| crystal | system | functional | remark | result |
|---|---|---|---|---|
| regular Si-O bond near the interface of orthorhombic HfO$_2$(100) on amorphous SiO$_2$ | 0.6 Å into the amorphous SiO2 from interface 1, total charge 0, reaction: Si-O + H2 → Si-H + H-O | r2SCAN+rVV10 + transition-state theory with a kT/h prefactor | one path at one site in one model; may include a change elsewhere in the stack; not checked against measurements | log10 of the zero-point-energy-corrected forward reaction frequency in Hz (s⁻¹) at 125 °C -24.8; log10 of the zero-point-energy-corrected forward reaction frequency in Hz (s⁻¹) at 400 °C -9.2; log10 of the reverse-reaction rate per second with zero-point vibrational energy correction, 125 °C 7.1; log10 of the reverse-reaction rate per second with zero-point vibrational energy correction, 400 °C 9.7 |
| N$_2$H$_4$ adsorbed on Rh(111) precovered with 1.3 hfac per nm² | 1.57 nm² cell, hfac: hexafluoroacetylacetonate | rev-vdW-DF2 | this method missed its lab check on clean surfaces | adsorption energy, with more negative values meaning stronger binding -2.16 eV |